Computed values

compound & symmetry & functional & ΔH$_f$ [eV per atom] \\
\hline
Sr$_2$ZnS$_3$ & Pnma, no. 62 & r2SCAN meta-GGA & -1.93 \\
CuInMo$_2$O$_8$ & C2/c, no. 15 & r2SCAN meta-GGA & -1.86 \\
TaMoO$_5$ & C2/c, no. 15 & r²SCAN+U & -2.53 \\
BiSbTe$_2$S & R3m, no. 160 & r²SCAN+rVV10 & -0.26 \\